Simulation summary

Calculations on Mo3Se8W (space group P-6m2) (-0.75% uniaxial strain parallel to [11-20]) with r2SCAN+D3(BJ) (remark: without LO-TO splitting) yield a top zone-centre optical mode of 357 cm⁻¹.

With LDA (VWN), we obtain for MoTa4W5 (space group P4/mmm) a density of states within about 0.2 eV of the Fermi energy of 0.517 states/eV per atom.

With GGA-PBEsol, we obtain for MoRh2Zn (space group I4/mmm) a C13 of 208.1 GPa, a C33 of 376.3 GPa, a C44 of 99.46 GPa, a direction-averaged Drude plasma frequency of 4.109 eV, an ab-plane unscreened plasma frequency of 4.190 eV and a free-carrier plasma energy in the c direction of 3.944 eV.

With rMS-RPBEl, we obtain for Ba2S2Se2Ta (space group I4/mmm) a ΔHf of -1.56 eV per atom.

With PET-OMAD-S (machine-learned potential), we obtain for B2NP (space group P3m1) (+2% equibiaxial strain in (10-10)) a minimum optical phonon frequency ω_min at the Γ point (imaginary modes negative) of 261.5 cm⁻¹.

Calculations on O7Si2SrTi (space group Cmcm) with r²SCAN (remark: without LO-TO splitting) yield a top zone-centre optical mode of 1251 cm⁻¹.

Calculations on AgIrZn2 (space group I-4m2) with GGA-PBEsol (remark: without LO-TO splitting) yield a top zone-centre optical mode of 200 cm⁻¹.

With r²SCAN, we obtain for C2NbTiW2 (space group Pm) an electron-phonon coupling constant λ of 0.365 and a 300 K electron mean free path of 7.409 nm.

With r²SCAN, we obtain for Al2Hf (space group P6/mmm) a bulk modulus B0 of 120 GPa.

Calculations on Pb3Se4Sn2Te (space group R3m) ([0001], [1-100] shear strain component = +6.75%) with PET-MAD-S 1.6 (machine-learned potential) yield an E_strained − E_unstrained of 14.79 meV per atom and a shear stress component of 2.343 GPa.

Calculations on YGaCO (space group R-3m) with GGA-PBEsol yield a computed Eg (direct) of 1.695 eV.

With r2SCAN+SOC, we obtain for H6In2Ra (space group R3m) a ΔHf of 0.04 eV per atom.

Calculations on Ag2Au3Cd3 (space group C2/m) with r²SCAN yield a density of states within about 0.4 eV of the Fermi energy of 0.268 states/eV per atom and a highest Γ-point phonon frequency of the simulation cell of 156.1 cm⁻¹.

With HSE, we obtain for ScZrRuCo (space group P4mm) (+2.4% biaxial strain in the (100) plane) a computed band gap of 0.00 eV.

Calculations on CdGaNi (space group Amm2) with HSE12s yield a mean atomic volume of 17.0 Å3/atom.

With PET-OMat-S (machine-learned potential), we obtain for Ba2MgCdAu4Zn4 (space group C2/m) (on the lattice of Ba2MgInAu4Zn4) a minimum optical phonon frequency ω_min at the Γ point (imaginary modes negative) of 40.77 cm⁻¹.

Calculations on AgBiNa2 (space group Cmcm) with r²SCAN yield a hole effective mass mh* harmonically averaged over directions of 0.413 m0.

Calculations on AuIn3As2Te2 (space group P-4m2) with PET-OMat-S (machine-learned potential) yield a mean atomic volume of 32.0 Å3/atom.

With ωB97X, we obtain for PbSi5 (space group C2/m) a mean atomic volume of 21.8 Å3/atom.

With r2SCAN+rVV10, we obtain for Hg4Mg2SSe4Te (space group C2/m) a mean atomic volume of 22.9 Å3/atom.

With LDA, we obtain for Br3ClS4Ti2 (space group P1) a computed band gap of 0.68 eV.

With MACE-MPA-0 (machine-learned potential), we obtain for Ba3Bi2O8 (space group R-3m) a ΔHf of -1.88 eV per atom.

With PET-MAD-S 1.6 (machine-learned potential), we obtain for AlB2N3 (space group Cmc21) (external pressure of 12 GPa) a κl,avg (300 K) of 131.4 W m⁻¹ K⁻¹ and an average κL at 300 K (isotopically pure) of 136.8 W m⁻¹ K⁻¹.

With HSE, we obtain for Nb2RuTi (space group F-43m) (external pressure of 9 GPa) a density of states within about 0.2 eV of the Fermi energy of 0.810 states/eV per atom and an average vF of 5.106 10⁵ m/s.